compound, symmetry, theory, computed excess of the least direct gap over the band gap by DD-RSH-CAM [eV]
NaCa4B3N6, Im-3m, DD-RSH-CAM, 0.76
Na7Al3O8, P-1, DD-RSH-CAM, 0.03
MgSc2O4, Pnma, DD-RSH-CAM, 0.00
ZnC4O4·2H2O, C2/c, DD-RSH-CAM with spin-orbit coupling, 0.03
scandium sesquiselenide (Sc2Se3), Fddd, DD-RSH-CAM with spin-orbit coupling, 0.01
BaSc2Te4, Pnma, DD-RSH-CAM with spin-orbit coupling, 0.00
scandium pyrosilicate (Sc2Si2O7), P21/c, DD-RSH-CAM, 0.04
yttrium digermanate (Y2Ge2O7), P21/c, DD-RSH-CAM with spin-orbit coupling, 0.00
Sc2O3, R-3c, DD-RSH-CAM, 0.17
scandium digermanate (Sc2Ge2O7), P21/c, DD-RSH-CAM with spin-orbit coupling, 0.00